{"compound": "zinc-blende SiC", "system": "Ba_Si defect, defect charge +2, spin moment 4 μ_B, concentration 1·10²⁰ cm⁻³, neglecting scattering by free electrons and holes", "method": "r²SCAN + T-matrix and Boltzmann transport", "remark": "this method missed its lab check on dopants that give free carriers; the defect's scattering is probably a little low; leaves out scattering by the defect's spin or reorientation", "mean inverse phonon lifetime at 2 THz from defect-induced force-constant changes alone [ns⁻¹]": 0.73, "mean inverse phonon lifetime at 3 THz from defect-induced force-constant changes alone [ns⁻¹]": 4.7, "mean inverse phonon lifetime at 4 THz from defect-induced force-constant changes alone [ns⁻¹]": 24, "mean inverse phonon lifetime at 6 THz from defect-induced force-constant changes alone [ns⁻¹]": 350, "mean inverse phonon lifetime at 8 THz from defect-induced force-constant changes alone [ns⁻¹]": 150, "mean inverse phonon lifetime at 12 THz from defect-induced force-constant changes alone [ns⁻¹]": 81}